Calculated properties

Formula & Symmetry & System & Method & Remark & Result \\
\hline
Ge vacancy near the interface of pseudomorphic Si on Si0.75Ge0.25(001) & - & 7.5 Å into the Si0.75Ge0.25 from interface 1, at a site bonded to 2 Ge + 2 Si & DFT (r2SCAN) & one site in one model; a nearby site is lower; a lower state of another sort isn't counted; includes a wider rearrangement of the stack; the same calculation in HSE06 missed its lab check & trap energy E$_{T}$ − E$_{V}$ for the -1/-2 transition, with respect to the Si$_{0.75}$Ge$_{0.25}$ valence band 0.54 eV \\
gas-phase reaction of the precursor Rh(C$_{2}$H$_{4}$)$_{2}$(acac) with the co-reactant CH$_{3}$OH, giving RhH(C$_{2}$H$_{4}$)$_{2}$(CH$_{3}$O)(acac) by oxidative addition & - & acac: acetylacetonate & PBE0-D3(BJ)//ωB97X-D3(BJ) & the same calculation in ωB97M-V missed its lab check on transition metals' reaction enthalpies & reaction enthalpy ΔH$_{r}$ (298 K) 100.0 kJ/mol \\
CuAu-type InGaAs$_{2}$ & - & In vacancy next to substitutional Si on the In site, In and Ga in alternate (001) planes (the real alloy is mostly random), charge -2, Cs symmetry, local vibrational mode: the highest of 3 & RPBE at r²SCAN's lattice & - & harmonic vibrational frequency (64-site supercell, single k-point) 366 cm-1 \\
H-free a-SiO_xC_y with 9 at.% C (cell composition Si$_{42}$C$_{10}$O$_{64}$) & - & reaction Si-C + HCl → Si-Cl + H-C of one molecule with one Si-C bond, at one 1.88 Å bond picked for a low transition state, with the attacked Si bonded to 2 O and 2 C, and the leaving C to 4 Si at angles of 87°, 109° and 139° to the bond, at the transition state & r²SCAN+rVV10 & the glass is a bond-switching model & Bader atomic charge Q of the attacked silicon centre 2.96 e; partial charge (Bader) on the leaving C -2.38 e; atoms-in-molecules (AIM) net charge of the molecule's chlorine -0.66 e; Bader charge of the transferred hydrogen 0.21 e \\
gaseous Te(OH)(OtBu) & - & name: (tert-butoxo)(hydroxo)tellurium & ωB97M-V//ωB97X-D3(BJ) & - & Te 5p AO contribution to the ionized MO (vertical ionization) 86 %; O 2p AO contribution to the ionized MO (vertical ionization) 9 %; root-mean-square radius of the orbital emptied on vertical ionisation 1.7 angstrom \\
interstitial oxygen in amorphous InGaZnO$_{4}$ & - & at a site where it rests at charge 0 as a peroxide ion, with O bonded to Ga at 1.95 Å, Ga at 2.16 Å, and O bonded to Zn at 1.99 Å, Ga at 2.03 Å & HISS & a learned potential made the glass; not checked against measurements, and a related check on crystals missed; a single hole may be bound too weakly; one site in one model; includes a lasting rearrangement of the glass & effective correlation energy U_eff -1.84 eV \\
amorphous In-Ga-Zn oxide (In:Ga:Zn = 3:1:1) & - & O atom (neighbours Ga at 1.93 Å (which has 5 O), Zn at 2.08 Å (5 O), In at 2.18 Å (6 O), In at 2.34 Å (6 O)), defect-free, quenched sample 7, 1 eV broadening, energy scale calibrated to ZnO's measured peak & r²SCAN with half a core hole & such values missed their lab check; a learned potential made the glass & position of the 5th of 5 absorption peaks at the O K edge 545.2 eV \\
bare Si0.5Ge0.5(100), with buckled dimers (p(2×2)) & - & N atom (bonded to 2 H and N) of intact adsorbed N2H4, coverage 0.82 per nm² & r²SCAN ΔSCF on r²SCAN+rVV10 geometries & not checked against measurements; one random arrangement of the alloy & initial-state N 1s binding energy shift with respect to N bound to 2 H and another N in gaseous N$_{2}$H$_{4}$ 2.12 eV \\
beta-trisilicon tetranitride & - & substitutional Ge on the Si site next to substitutional C on the Si site, charge -1, spin 1/2, about C1 symmetry, nucleus: N with 2 Si at 1.63 Å, 2.45 Å from the atom with the most spin & hybrid DFT (HSE06) & - & ¹⁴N HFC principal value A$_{ii}$ (lowest in magnitude) 16.2 MHz; ¹⁴N HFC principal value A$_{ii}$ (second largest in magnitude) 16.3 MHz; largest-magnitude principal value of the ¹⁴N hyperfine tensor 20.5 MHz; core contribution to A$_{iso}$(¹⁴N) -0.86 MHz \\
SiH4 adsorbed on Ni-terminated δ-Ni2Si(100) (axes b < a < c) precovered with 2.9 PF3 per nm² & - & 1.05 nm² cell & rev-vdW-DF2 & - & Bader net charge Q$_{ads}$ 0.08 e; adsorption-induced work function change -0.06 eV; highest adsorbate normal-mode frequency (harmonic approximation) 2185 cm-1 \\
decomposition of Si$_{3}$H$_{8}$* to SiH$_{3}$SiHSiH$_{3}$* + H* over silicon-terminated tetragonal MoSi$_{2}$(112) with preadsorbed chlorine (8.1 atoms/nm²) & - & 1.24 nm² cell & r²SCAN+rVV10//rev-vdW-DF2 & the same calculation in rev-vdW-DF2 missed its lab check on clean surfaces' barriers; the layer has a lower arrangement that the search missed; the surface itself rearranges; the layer rearranges into a higher form than its reference, and a lower one may exist; may include a further rebuilding of the surface & transition-state energy referenced to the vapor-phase reactant 1.53 eV; TS energy shift, covered minus clean surface, gas-referenced 1.73 eV \\
hydroxylated monoclinic HfO2(-111), with 2.3 terminal OH and 2.3 bridging OH per nm² & - & W atom (in Cl5W; bonded to 5 Cl, and to O of the surface) of reacted WCl6 (split into Cl5W (on Hf and O) and Cl (on Hf)), coverage 0.76 per nm² & r²SCAN+rVV10 & other products may be lower & shortest W–Cl bond 2.24 angstrom; maximum bond distance r$_{max}$(W–Cl) 2.50 angstrom; W–O bond length to the surface 1.76 angstrom; height h above the top non-H atom of the adsorbate-free slab 1.9 angstrom \\
4H-SiC & P63mc & interstitial Rh, 4H polytype, charge 0, spin 1/2, about C1 symmetry, nucleus: Si with 4 C at 1.85 to 2.01 Å and 1 Rh at 2.30 Å, 1.93 Å from the atom with the most spin & r²SCAN on HSE06 geometries & - & Voronoi spin population of the atom -0.002 electrons \\
C interstitial near the amorphous Al$_{2}$O$_{3}$/amorphous InGaZn$_{4}$O$_{7}$ interface & - & 3.5 Å into the amorphous InGaZn4O7 from interface 2, bonded to 3 O at charge +4, bonded to 1 In + 2 O at charge +2 & TASK & one site in one model; one charge is only metastable; the glass itself may hold the carrier; includes a wider rearrangement of the stack; the same calculation in HSE06 missed its lab check & (+3/+2) charge transition level above the VBM of amorphous InGaZn$_{4}$O$_{7}$ -0.28 eV \\
adlayer of CN on Al/Cu-terminated η2-CuAl(001) (axes b < c < a) & - & 1.23 nm² cell & optB88-vdW//rev-vdW-DF2 & not checked against measurements & mean energy of formation per adspecies at a surface density of 0.8 nm⁻², relative to CH$_{4}$(g), NH$_{3}$(g) and H$_{2}$(g) 1.67 eV; mean energy of formation per adspecies at a surface density of 4.1 nm⁻², relative to CH$_{4}$(g), NH$_{3}$(g) and H$_{2}$(g) 1.79 eV \\
CH$_{3}$CNCH$_{3}$* → CH$_{3}$CNCH$_{2}$* + H* on Al/Cu-terminated θ-CuAl$_{2}$(101) & - & - & harmonic transition-state theory on rev-vdW-DF2 & this method missed its lab check on barriers & log10 of the forward rate coefficient in s⁻¹ at 200 °C 2.7; log10 of the forward rate coefficient in s⁻¹ at 300 °C 4.4; log10 of the forward rate coefficient in s⁻¹ at 400 °C 5.5; log10 of the reverse rate coefficient in s⁻¹ per surface site at 300 °C, for unit coverages of the reacting species 7.7 \\
a-Ga-Zn-O (cation ratio Ga:Zn = 1:2) & - & O atom (bonded to 1 Ga and 2 Zn; 3.33 Å from the defect) at an O vacancy (charge +2; the missing O was bonded to 2 Ga and 1 Zn; nearest metals Zn at 2.8 Å, Ga at 2.9 Å, Ga at 3.0 Å, Zn at 3.0 Å and Ga at 3.3 Å) & DFT (r2SCAN) & not checked against measurements; a learned potential made the glass; includes a lasting rearrangement of the glass; without the cell's charged background, about 0.2 eV higher per unit of positive charge; with the core hole its sign may differ & initial-state O 1s core-level binding energy shift relative to the O average in the defect-free film 0.23 eV; ΔE$_{B}$(O 1s, initial state) with respect to the same site in the defect-free cell 0.20 eV \\
[TiO(C$_{4}$H$_{6}$O$_{5}$)(H$_{2}$O)$_{4}$]2+ in water & - & distorted octahedral, singlet, ligand bound by 1 carboxyl O, protonated at alcohol O and carboxyl O ×2; ligand, in any protonation state: L-malate & ωB97M-V/SMD//B3LYP-D4 with no outer waters & - & Wiberg bond order of the Ti–O(carboxyl) bond 0.14; Ti–oxo Wiberg bond index 2.12; minimum Ti–water Wiberg bond order 0.38; maximum Ti–OH₂ Wiberg bond index 0.43 \\
a-Ga-Zn-O (cation ratio Ga:Zn = 5:1) & - & Ga atom (with a share of the trapped electrons; neighbours O at 1.86, 1.89 and 1.90 Å; nearest metal Ga at 2.35 Å; 1.77 Å from the defect) at an O vacancy holding one H (charge -1; as H on metal; the missing O was bonded to 3 Ga; nearest metals Ga at 1.8 Å, Ga at 1.8 Å, Ga at 1.9 Å, Zn at 3.6 Å and Ga at 3.6 Å) & HSE06 ΔSCF on r²SCAN geometries & not checked against measurements; a learned potential made the glass; metals trap two of the electrons; without the cell's charged background, about 0.2 eV higher per unit of positive charge & gallium 2p core-level binding energy minus its mean value in the film without defects -0.96 eV \\
bulk GaSb (F-43m) in which 3.12% of the gallium sites are occupied by boron (impurity density 5.5×10²⁰ cm⁻³) & - & periodic array of neutral dopants, at the undoped r2SCAN+rVV10 lattice, no spin-orbit coupling & LAK on r²SCAN geometries & not checked against measurements & zone-folding-corrected conduction-band group velocity relative to the undoped band's, at the Fermi level that one electron per dopant would give 0.98; Bloch spectral weight of the unfolded CB where E$_{F}$ would lie if each dopant donated one electron 88 %; projection of the conduction band onto B atoms at the Fermi energy for one electron per dopant atom 3.3 %; wavefunction weight of the undoped conduction band on the replaced atom, at the nominal Fermi level for one electron per impurity atom 1.5 % \\
tetragonal strontium titanium trioxide & I4/mcm & substitutional Ni on the Ti site, charge -1, spin 1/2, about C1 symmetry, nucleus: Ni with 6 O at 1.90 to 2.06 Å, part of the defect and with the most spin & PBEsol on HSE06 geometries & some of the distortion may be the host's own & Voronoi spin population of the atom 0.750 electrons \\
reaction Ir(C2H4)2(acac)* → Ir(C2H4)(acac)* + C2H4* on Ir(211) precovered with 4.4 Al per nm² & - & 1.82 nm² cell, acac: acetylacetonate & harmonic transition-state theory on rev-vdW-DF2 & this method missed its lab check on clean surfaces' barriers; an adsorbed state may be short-lived; DFT didn't follow the whole path; may be too fast, as any rise to the separated fragments isn't counted & log10 of the forward rate coefficient in s⁻¹ at 200 °C 7.5; log10 of the forward rate coefficient in s⁻¹ at 300 °C 8.7; log10 of the forward rate coefficient in s⁻¹ at 400 °C 9.5 \\
InGaZnO4 (R3m) with I on 1.56% of the O sites (7.7×10²⁰ cm⁻³) & - & crystal with Ga and Zn in separate layers, periodic array of neutral dopants, site beside 1 Ga and 3 Zn, at the undoped r2SCAN lattice, no spin-orbit coupling & DFT (r2SCAN) & the same calculation in HSE06 missed its lab check & calculated energy gap change due to doping, between the band edges of host character 0.000 eV \\
boron nitride & F$\bar{4}$3m & N vacancy next to substitutional Mg on the B site, charge +1, spin 1/2, about C3v symmetry, nucleus: B with 4 N at 1.54 to 1.61 Å, 2.37 Å from the atom with the most spin, mean of 6 alike & hybrid DFT (HSE06) & in a test radical the isotropic part was over 25% off the all-electron value & principal ¹¹B hyperfine coupling constant of smallest magnitude 4.24 MHz; ¹¹B principal hyperfine component A$_{2}$ (intermediate in magnitude) 4.43 MHz; largest-magnitude principal value of the ¹¹B hyperfine tensor 7.34 MHz; core-polarization contribution to the ¹¹B isotropic hyperfine coupling constant -0.66 MHz \\
a single Co adatom on Al(111) with Ge in a quarter of its top layer & - & - & DFT (PBEsol) & the same calculation in r2SCAN+rVV10 missed its lab check on metal adatoms; the adatom is metastable, as it's lower once it enters or rearranges the surface; functionals disagree on its spin; the added element's arrangement is assumed & ΔE$_{ads}$ from the free atom (negative = exothermic) -4.475 eV \\
a-SiO$_{2}$ surface, F surface density 4.1 nm⁻² & - & etch step (*O)SiF3 + Cl2(g) → *OCl + SiClF3(g) (Cl2 breaking the last Si-O back bond; once the site has reacted with 2 HF), at a site where one Si atom starts bonded to F at 1.56, F at 1.57, F at 1.57, O at 1.60 Å, 1.45 nm² cell & r²SCAN+rVV10 & not checked against measurements; one patch of a glass that a learned potential made; one site of one small amorphous model; the surface is metastable, as it has a lower form & adsorption energy before reaction (negative if bound) -0.25 eV; overall reaction energy, separated reactants to separated products 1.79 eV; minimum ΔE$_{rxn}$ over the sites sampled (separated reactants → separated products) 1.42 eV; energy change from the separated reactants to the products as adsorbed, desorption not included 1.47 eV \\
amorphous In-Zn oxide (In:Zn = 1:1) & - & Zn atom (bonded to 4 O; 3.41 Å from the defect) at interstitial H (charge -1; as H on metal; nearest metals In at 1.8 Å, In at 1.9 Å, Zn at 2.9 Å, Zn at 3.0 Å and Zn at 3.2 Å) & HSE06 on r²SCAN geometries & such values missed their lab check; a learned potential made the glass; usually not the lowest form at this charge & electric quadrupole interaction constant C_Q(⁶⁷Zn) 23.8 MHz \\
reaction Ru(chd)(CO)3* → Ru(chd)(CO)2* + CO* on Ru(10-11) & - & chd: 1,3-cyclohexadiene & RPBE//rev-vdW-DF2 & no saddle, as the path falls straight to the products; the top lies below the separated reactants or products & top of the proposed energy profile, referenced to the adsorbed reactant -0.01 eV; top of the proposed energy profile, with the gas-phase reactant as the zero of energy -1.58 eV \\
reactant complex of the gas-phase ligand exchange NiH(tmeda)Cl + BH3 → NiH2(tmeda) + BH2Cl & - & triplet; tmeda: tetramethylethylenediamine & ωB97M-V//ωB97X-D3(BJ) (ωB97X-V for some structures) & not checked against measurements; a ground state's spin is unsure & H − H(separated reactants) at 298 K -184.7 kJ/mol \\
bulk crystalline LiF & Fm-3m & etch reaction LiF(s) + 2 PEt3(g) → LiF(PEt3)2(g) & r²SCAN+rVV10 & - & overall reaction energy per atom removed 1.53 eV \\
amorphous multicomponent oxide with In, Ga and Zn cations in a mole ratio of 1:2:1 & - & O atom (bonded to 1 In, 2 Ga and 1 Zn at 1.89 to 2.16 Å), defect-free, quenched sample 6 & LAK on r²SCAN geometries & such values missed their lab check; a learned potential made the glass & nuclear quadrupole coupling constant C_Q of ¹⁷O -2.49 MHz \\
hafnium zirconate & Pc & substitutional N on the O site, on the O site with 2 Hf + 1 Zr neighbours at a mean 2.11 Å, net spin 1 μB at charge 0 and 0 μB at charge -1, in a metastable form at charge -1 & HISS & one charge is never the lowest (negative U); the host also self-traps holes; such values missed their lab check & vertical emission energy for radiative capture of a hole by the defect in charge state -1 1.62 eV; E$_{abs}$ for hole photoemission to the valence band from q = 0 (vertical) 4.29 eV \\